Compound & Case & Functional & Remark & Mean initial-state O 1s binding-energy shift (relative to the same atoms without the defect) [eV] \\
\hline
amorphous In-Zn oxide (In:Zn = 1:1) & 10 O atoms (those within 4 Å of the defect) at an O vacancy (charge +2; the missing O was bonded to 4 In; nearest metals In at 1.7 Å, In at 2.5 Å, In at 2.7 Å, In at 2.7 Å and Zn at 3.5 Å) & r2SCAN meta-GGA & not checked against measurements; a learned potential made the glass; the structure isn't a minimum in HSE06; without the cell's charged background, about 0.2 eV higher per unit of positive charge & 0.27 \\
amorphous In-Zn mixed oxide with a molar In-to-Zn ratio of 2:1 & 12 O atoms (those within 4 Å of the defect) at an O vacancy holding one H (charge +1; as H on metal; the missing O was bonded to 3 In and 1 Zn; nearest metals In at 2.1 Å, In at 2.2 Å, In at 2.5 Å, Zn at 2.7 Å and In at 3.6 Å) & r2SCAN meta-GGA & not checked against measurements; a learned potential made the glass; includes a lasting rearrangement of the glass; without the cell's charged background, about 0.2 eV higher per unit of positive charge & 0.05 \\
amorphous In-Ga mixed oxide with a molar In-to-Ga ratio of 3:1 & 11 non-hydroxyl O atoms (those within 4 Å of the defect) at interstitial H (charge +1; as a hydroxyl; nearest metals In at 2.5 Å, In at 2.7 Å, In at 2.9 Å, In at 3.0 Å and In at 3.1 Å) & r2SCAN meta-GGA & not checked against measurements; a learned potential made the glass; without the cell's charged background, about 0.2 eV higher per unit of positive charge & 0.18 \\
amorphous Ga-Zn oxide (Ga:Zn = 5:1) & 14 O atoms (those within 4 Å of the defect) at an O vacancy (charge 0; the missing O was bonded to 3 Ga; nearest metals Ga at 1.6 Å, Ga at 1.7 Å, Ga at 2.3 Å, Ga at 3.2 Å and Ga at 3.3 Å) & r2SCAN meta-GGA & not checked against measurements; a learned potential made the glass; includes a lasting rearrangement of the glass & -0.08 \\
amorphous In-Ga mixed oxide with a molar In-to-Ga ratio of 2:1 & 13 O atoms (those within 4 Å of the defect) at interstitial H (charge -1; as H on metal; nearest metals In at 2.0 Å, In at 2.0 Å, Ga at 3.0 Å, Ga at 3.2 Å and In at 3.5 Å) & r2SCAN meta-GGA & not checked against measurements; a learned potential made the glass; usually not the lowest form at this charge; includes a lasting rearrangement of the glass; without the cell's charged background, about 0.2 eV higher per unit of positive charge & -0.03 \\
amorphous In-Zn mixed oxide with a molar In-to-Zn ratio of 1:2 & 17 O atoms (those within 4 Å of the defect) at an O vacancy holding two H (charge 0; as two H on metals; the missing O was bonded to 1 In and 3 Zn; nearest metals Zn at 1.9 Å, Zn at 2.0 Å, In at 2.1 Å, Zn at 2.7 Å and Zn at 2.9 Å) & r2SCAN meta-GGA & not checked against measurements; a learned potential made the glass & 0.02 \\
In-Ga-Zn oxide (amorphous, 1:1:2 metal atomic ratio) & 14 O atoms (those within 4 Å of the defect) at an O vacancy holding two H (charge 0; as two H on metals; the missing O was bonded to 1 In, 1 Ga and 2 Zn; nearest metals In at 2.1 Å, Zn at 2.1 Å, Zn at 2.1 Å, Ga at 2.5 Å and Zn at 3.4 Å) & r2SCAN meta-GGA & not checked against measurements; a learned potential made the glass & 0.10 \\
amorphous Ga-Zn mixed oxide with a molar Ga-to-Zn ratio of 1:5 & 11 O atoms (those within 4 Å of the defect) at an O vacancy holding one H (charge +1; as H on metal; the missing O was bonded to 1 Ga and 3 Zn; nearest metals Ga at 1.7 Å, Zn at 2.0 Å, Zn at 2.3 Å, Zn at 2.4 Å and Zn at 3.4 Å) & r2SCAN meta-GGA & not checked against measurements; a learned potential made the glass; without the cell's charged background, about 0.2 eV higher per unit of positive charge & 0.28 \\
In-Ga-Zn oxide (amorphous, 1:3:6 metal atomic ratio) & 11 O atoms (those within 4 Å of the defect) at an O vacancy (charge +2; the missing O was bonded to 2 Ga and 1 Zn; nearest metals Ga at 2.0 Å, Zn at 2.5 Å, Zn at 3.1 Å, Ga at 3.2 Å and Zn at 3.4 Å) & r2SCAN meta-GGA & not checked against measurements; a learned potential made the glass; includes a lasting rearrangement of the glass; without the cell's charged background, about 0.2 eV higher per unit of positive charge & 0.38 \\
amorphous In-Ga-Zn oxide (In:Ga:Zn = 3:2:1) & 15 non-hydroxyl O atoms (those within 4 Å of the defect) at interstitial H (charge +1; as a hydroxyl; nearest metals In at 2.5 Å, Zn at 2.5 Å, Zn at 2.8 Å, In at 2.9 Å and In at 3.0 Å) & r2SCAN meta-GGA & not checked against measurements; a learned potential made the glass; without the cell's charged background, about 0.2 eV higher per unit of positive charge & 0.10 \\
amorphous Ga2O3 & 14 O atoms (those within 4 Å of the defect) at an O vacancy (charge +2; the missing O was bonded to 4 Ga; nearest metals Ga at 2.1 Å, Ga at 2.1 Å, Ga at 2.3 Å, Ga at 2.4 Å and Ga at 3.1 Å) & r2SCAN meta-GGA & not checked against measurements; a learned potential made the glass; without the cell's charged background, about 0.2 eV higher per unit of positive charge & 0.46 \\
amorphous In-Ga-Zn oxide (In:Ga:Zn = 1:3:2) & 11 O atoms (those within 4 Å of the defect) at interstitial H (charge -1; as H on metal; nearest metals Ga at 1.8 Å, Zn at 1.8 Å, Zn at 2.8 Å, In at 2.9 Å and Ga at 3.1 Å) & r2SCAN meta-GGA & not checked against measurements; a learned potential made the glass; usually not the lowest form at this charge; without the cell's charged background, about 0.2 eV higher per unit of positive charge & -0.16 \\
amorphous In-Zn oxide (In:Zn = 5:1) & 11 non-hydroxyl O atoms (those within 4 Å of the defect) at interstitial H (charge +1; as a hydroxyl; nearest metals In at 2.6 Å, In at 2.7 Å, In at 2.8 Å, In at 2.9 Å and In at 3.1 Å) & r2SCAN meta-GGA & not checked against measurements; a learned potential made the glass; without the cell's charged background, about 0.2 eV higher per unit of positive charge & 0.08 \\
amorphous In-Zn mixed oxide with a molar In-to-Zn ratio of 1:5 & 11 non-hydroxyl O atoms (those within 4 Å of the defect) at interstitial H (charge -1; as a hydroxyl; nearest metals Zn at 2.4 Å, Zn at 2.4 Å, Zn at 2.7 Å, Zn at 2.7 Å and Zn at 3.0 Å) & r2SCAN meta-GGA & not checked against measurements; a learned potential made the glass; it may ionize in a larger cell; metals trap two of the electrons, and in HSE06 such forms are almost never as stable as charge +1; includes a lasting rearrangement of the glass; without the cell's charged background, about 0.2 eV higher per unit of positive charge & -0.04 \\
In-Ga-Zn oxide (amorphous, 5:1:3 metal atomic ratio) & 10 O atoms (those within 4 Å of the defect) at an O vacancy (charge +2; the missing O was bonded to 2 In and 2 Zn; nearest metals In at 2.1 Å, Zn at 2.2 Å, In at 2.6 Å, Zn at 2.8 Å and In at 3.4 Å) & r2SCAN meta-GGA & not checked against measurements; a learned potential made the glass; without the cell's charged background, about 0.2 eV higher per unit of positive charge & 0.26 \\
In-Ga-Zn oxide (amorphous, 4:1:1 metal atomic ratio) & 13 non-hydroxyl O atoms (those within 4 Å of the defect) at interstitial H (charge -1; as a hydroxyl; nearest metals Zn at 2.4 Å, In at 2.7 Å, In at 3.1 Å, Ga at 3.1 Å and Ga at 3.2 Å) & r2SCAN meta-GGA & not checked against measurements; a learned potential made the glass; it may ionize in a larger cell; metals trap two of the electrons, and in HSE06 such forms are almost never as stable as charge +1; includes a lasting rearrangement of the glass; without the cell's charged background, about 0.2 eV higher per unit of positive charge & 0.10 \\